First-principles data

Hg5In2S8 in I-4m2 by r²SCAN+rVV10 → volume 25.3 A^3/atom
MgCdZn2Se4 in I-4, start: r²SCAN by G₀W₀@r²SCAN → minimum over k of Ec(k) − Ev(k) in r2SCAN-based G0W0 2.84 eV, lowest direct bandgap relative to the fundamental bandgap (one-shot GW from r2SCAN) 0.00 eV
(01-11) Co2Ge3 surface in P-3m1 by r²SCAN → work function 4.54 eV
BiMg7AlTe7 in R3m by r²SCAN+rVV10 → density ρ 4.06 g/cm^3, decomposition energy ΔEd (compound minus competing phases) 57 meV per atom, cohesive energy (E_coh) 3.13 eV atom⁻¹
Tl2ReO6 in P42/mnm by r²SCAN → net magnetization 0.00 μB per atom
RbKTiO2(O2) in Cc by HSE06 → volume 15.7 A^3/atom
Co3Sc2Si3O12 in Ia-3d by r²SCAN+U → calculated smallest valence-to-conduction band separation at the same k-point 3.71 eV
Ti20Mo4N23 in P4/mmm by r²SCAN → density ρ 6.06 g/cm^3, decomposition energy ΔEd (compound minus competing phases) 22 meV per atom, cohesive energy (E_coh) 6.52 eV atom⁻¹, N(EF) 0.39 per eV per atom
CuBe in P213 by r²SCAN → formation enthalpy -0.03 eV atom⁻¹
(0 0 1) Sr3Ru4O12 surface in I4/mmm by r²SCAN → γ_surf 1.14 J m-2
MoSiO5 in P212121 by r²SCAN+U+rVV10 → density ρ 3.52 g/cm^3, decomposition energy ΔEd (compound minus competing phases) 105 meV per atom
KTi3Mo10S26 in P63/m by r²SCAN (remark: the magnetic order is undecided) → max. atomic moment 0.33 Bohr magnetons, saturation magnetic polarisation Js 0.00 T, FM stabilisation energy against the most favourable competing order -1 meV per magnetic atom